First-principles data

[PBEsol on r2SCAN geometries] Ti2N in P42/mnm, W migration by the interstitial mechanism (remark: not checked against measurements): migration barrier (along [110]) = 0.88 eV, migration barrier (in all three dimensions) = 0.99 eV, solution energy at the highest saddle (against bulk W) = 6.92 eV, energy of the true interstitial above the lowest form, where it takes a host atom's site = 0.63 eV, migration barrier as a true interstitial, never resting on a host atom's site = 0.35 eV
[r2SCAN with semicore states] amorphous-phase In2O3, In atom (bonded to 6 O at 2.13 to 2.29 Å), pristine, quenched model 1 (remark: such values missed their lab check, which had only other elements; a learned potential made the glass): quadrupole coupling C_Q of ¹¹⁵In = 173 MHz
[rev-vdW-DF2] Al/Ru-terminated RuAl(110) with one Ru atom in the outermost plane replaced by P (remark: this method missed its lab check on pure metals): substitution energy (P taken from gaseous PH3 minus 3/2 H2, Ru returned to solid Ru) = -1.13 eV, segregation energy (from the like site 4.2 Å deep, negative if this site is favored) = -1.79 eV
[r²SCAN] a-InGaZnO4 cooled at a rate of 3 × 10¹² K/s, In atom (neighbours O at 2.07, 2.10, 2.15, 2.19, 2.32 and 2.39 Å; nearest metal In at 3.20 Å; 3.29 Å from the defect) at interstitial H (charge 0; as H on metal; nearest metals Zn at 1.7 Å, Zn at 1.7 Å, Ga at 2.8 Å, In at 3.1 Å and In at 3.2 Å) (remark: a learned potential made the glass; the structure isn't a minimum in HSE06; this form is never the stable one in HSE06): net s spin on the atom (in its PAW sphere) = -0.001 electrons, net p spin on the atom (in its PAW sphere) = -0.002 electrons, net d spin on the atom (in its PAW sphere) = 0.001 electrons
[ωB97M-V/C-PCM//B3LYP-D4] the aqueous cleavage of the Ge-O bond of GeH2(SiH3)-OH (a cluster model of SiGe) by OH⁻, 3 further explicit waters, etchant at 1 mol/L, associative path (remark: this method missed its lab check): Gibbs energy barrier at 25 °C (largest rise from the reactants or any minimum reached first) = 35.6 kJ/mol, log10 of the Eyring rate per bond in s⁻¹ (25 °C, 1 mol/L of etchant) = 6.6
[r2SCAN+rVV10] SiH3(NEt2) adsorbed on Ru(0001), with a quarter layer of O in hcp hollows (2×2), coverage 0.99 per nm², intact (remark: at best metastable, as a reacted form is lower in r2SCAN+rVV10): net Bader charge on the adsorbate = 0.16 e, work function change on adsorption = -0.95 eV
[transition-state theory on optB88-vdW//r2SCAN+rVV10] clean molybdenum (110) surface, reaction C2H3O* → CH3* + CO* at a full inhibitor layer of acetic acid (bound by AcOH → C2H3O* + O* + ½ H2; 3.9 per nm²), 1.54 nm² of surface per supercell (remark: r2SCAN+rVV10 missed its lab check on layers' densities and losses; faster ways of decomposing weren't searched; the product can fall back, so it assumes a further step that takes 1 s; the products may lie far above their lowest places): log10 of the net rate per site in s⁻¹, ignoring competing reactions (150 °C) = -11.5, log10 of the net rate per site in s⁻¹, ignoring competing reactions (250 °C) = -9.3, log10 of the net rate per site in s⁻¹, ignoring competing reactions (350 °C) = -7.8, log10 of the net rate per site in s⁻¹, ignoring competing reactions (450 °C) = -6.7
[transition-state theory on ωB97M(2)//PBE0-D3(BJ) with Lindemann falloff] gas-phase reaction Al(CH3CH(CH2)CH3)Cl2 → AlHCl2 + CH3C(CH2)CH3 (remark: the same calculation in ωB97M-V missed its lab check on main-group rates): log10 of the rate constant in s⁻¹ (300 °C, in 100 Pa of N2) = 0.8
[rev-vdW-DF2//r2SCAN+rVV10] CF adsorbed on amorphous SiO2 with 4.1 OH per nm², coverage 0.69 per nm², reacted: split into CO (with O from the surface, on Si) and F (on Si), 1 C-F bond opened (remark: the same calculation in r2SCAN+rVV10 missed its lab check; one small patch, and a learned potential made the glass; the surface is metastable, as it has a lower form; other products may be lower): reactive adsorption energy from the gas (negative if exothermic) = -2.44 eV
[ωB97M-V//ωB97X-D3(BJ)] gaseous Sc(OH)3, name: trihydroxoscandium (remark: not checked against measurements): vertical ionization energy = 10.77 eV, adiabatic ionization energy = 10.09 eV, adiabatic electron affinity = 0.13 eV, anion vertical detachment energy = 0.44 eV
[RPBE//rev-vdW-DF2] Al(acac)(CH3) adsorbed on Al-terminated θ-CuAl2(001) precovered with 10.9 O per nm², 1.46 nm² cell, acac: acetylacetonate (remark: the same calculation in rev-vdW-DF2 missed its lab check on clean surfaces; the surface itself rearranges; the layer rearranges into a lower form than its reference; the layer has a lower arrangement that the search missed; may include a further rebuilding of the surface; it binds differently on the clean surface): change in adsorption energy from the clean surface (positive if weaker) = -0.30 eV
[PBEsol on r2SCAN+rVV10 geometries] K_Pb at the 180° domain wall parallel to (100) in the tetragonal phase of PbTiO3, epitaxially strained to SrTiO3 (a and b fixed), charge state q = -1, defect at fractional coordinates (0, 0, 0) of the non-polar parent cell, one defect per 65 Å² of wall (remark: not checked against measurements; uncorrected for its images' field, which can attract the wall): binding energy to the wall (positive if they attract) = 0.159 eV, size of its energy difference between the two domains = 0.000 eV
[HSE06] gallium nitride, (H_i + Fe_Ga) complex, charge 0, spin 2, about Cs symmetry, nucleus: Fe with 1 H at 1.87 Å and 3 N at 1.93 to 1.94 Å, part of the defect and with the most spin: net spin on the atom (in its Voronoi cell) = 3.576 electrons, net s spin on the atom (in its PAW sphere) = 0.015 electrons, net p spin on the atom (in its PAW sphere) = 0.065 electrons, net d spin on the atom (in its PAW sphere) = 3.440 electrons
[LDA] monoclinic P21/c phase of HfO2 with 12.5% of its cations replaced by cerium atoms grouped on neighbouring sites, relaxed lattice, Hf28Ce4O64 simulation cell: mean static permittivity (at fixed strain) = 19.3, lowest principal static permittivity (at fixed strain) = 16.2, middle principal static permittivity (at fixed strain) = 19.8, highest principal static permittivity (at fixed strain) = 22.0
[rev-vdW-DF2//r2SCAN+rVV10] bare W(110), bis(cyclopentadienyl)dihydridomolybdenum adsorbed, 1.13 nm² cell (remark: this method missed its lab check on desorption; the adsorbed molecule has a nearly broken bond): molecular adsorption energy (negative if bound) = -4.85 eV
[r²SCAN] C in Fd-3m, F on C's site, net spin 0 μB at charge +1 and 1 μB at charge 0 (remark: such energies were too low in their lab check): vertical emission energy if radiative (electron capture at charge +1) = 3.38 eV, vertical photoionization energy (electron release from charge 0) = 3.64 eV, vertical emission energy if radiative (hole capture at charge 0) = 0.72 eV, vertical photoionization energy (hole release from charge +1) = 0.98 eV